Computed values

We ran r²SCAN+rVV10 on r²SCAN geometries on interstitial Co in amorphous TiSi2O6 (charge q = 0, average of all cells) (remark: not checked against measurements; a learned potential made the glass; charge or spin leaves the guest in some cells) and found that its overall barrier to travel 10 Å from the most stable position is 0.97 eV.
When an unsupported 1.13-nm-thick nanosheet with (112) faces, made of NbAs (space group I41md, no. 109) (asymmetric slab of 10 atomic layers, ordered H adlayer (3.2 atoms/nm²) on the Nb-terminated top surface) is calculated with PBEsol on rescaled r²SCAN geometries (remark: functionals differ widely on its moments), the Fermi-level DOS normalized per conductor atom is 0.624 states/(eV atom).
We ran detailed balance with unit sticking on r²SCAN+rVV10//rev-vdW-DF2 on SiH3N(CH3)2 adsorbed on the Co/Si termination of CoSi2(110) (remark: the same calculation in rev-vdW-DF2 missed its lab check on binding energies; an adsorbed state has a lower form, perhaps behind a barrier) and found that its log10(kd/s⁻¹) for desorption at 200 °C is 7.3, its log10(kd/s⁻¹) for desorption at 300 °C is 9.1 and its log10(kd/s⁻¹) for desorption at 400 °C is 10.3.
We ran ωB97M-V/SMD//B3LYP-D4 on the breaking of the Ge-O bond in a cluster model of SiGe oxide, Ge(OH)F2-OSiH3, on reaction with HCl in the aqueous phase (3 extra explicit H2O, [preassociated etchant] = 1 M, associative mechanism) (remark: this method missed its lab check; the change with temperature is unreliable; another path, with a much lower barrier, may be taken instead) and found that its Gibbs free energy barrier at 80 °C (largest rise from the reactants or any preceding minimum) is 34.8 kJ/mol and its log10 of the Eyring rate constant per bond (s⁻¹) at 80 °C and 1 M preassociated etchant is 7.7.
We ran transition-state theory on HSE06-D3(BJ)//r²SCAN+rVV10 on the reaction O-GaEt(OH)* + H2O → O-Ga(OH)2* + C2H6 (co-reactant's ligand exchange; following O-H* + GaEt3 → O-GaEt2* + C2H6 and then O-GaEt2* + H2O → O-GaEt(OH)* + C2H6; the grafted Ga is bonded to one O and one OH of the surface) on α-cristobalite SiO2(101) surface with 4.9 single silanol groups/nm² (A_cell = 1.63 nm²) (remark: r2SCAN+rVV10 missed its lab check on barriers; a higher saddle may lie on the way) and found that its decadic logarithm of the rate of passage over the barrier (s⁻¹ per empty site) starting from gas at 1 Torr and 200 °C is -7.5, its decadic logarithm of the rate of passage over the barrier (s⁻¹ per empty site) starting from gas at 1 Torr and 300 °C is -5.8, its decadic logarithm of the rate of passage over the barrier (s⁻¹ per empty site) starting from gas at 1 Torr and 400 °C is -4.5, its log10 surface reaction rate constant (s⁻¹, from the adsorbed state, 100 °C) is -11.2, its log10 surface reaction rate constant (s⁻¹, from the adsorbed state, 200 °C) is -5.9 and its log10 surface reaction rate constant (s⁻¹, from the adsorbed state, 300 °C) is -2.5.
When the reaction Si2Cl6 → SiCl3* + SiCl3* (dissociative adsorption; SiCl3 = trichlorosilyl) on adsorbate-free InAs(110) (in-plane supercell area 1.57 nm²) is calculated with r²SCAN+rVV10 (remark: not checked against measurements), the E_ads of the unreacted molecule (negative = bound) is -0.83 eV and the E(product) − E(separated reactants) is -1.38 eV.
We ran DFT-HSE06 on the W_Cd defect in ordered Mg0.75Cd0.25Te (space group P-43m, no. 215) (ordered alloy) (remark: spin-orbit coupling matters here, and is left out; less sure for a partly filled d or f shell; the host's gap may be too narrow) and found that its charge-state transition level (2+/+) referenced to the VBM is 0.83 eV, its charge-state transition level (2+/+) under the CBM is 1.92 eV, its charge-state transition level (+/0) referenced to the VBM is 1.39 eV, its charge-state transition level (+/0) under the CBM is 1.36 eV, its charge-state transition level (0/−) referenced to the VBM is 2.55 eV and its charge-state transition level (0/−) under the CBM is 0.20 eV.
When La/F co-substituted polar orthorhombic Hf0.5Zr0.5O2, La at 3.12% of the cation sublattice and F at 1.56% of the anion sublattice (stress-free, one Zr16Hf15LaO63F SQS, most favourable unconstrained ferroelectric reversal path identified in a cell of 32 f.u.) is calculated with r²SCAN+rVV10, the average volume per cation in the transition-state structure is 33.87 Å3 and the theoretical VBM–CBM gap (at the transition state) is 4.59 eV.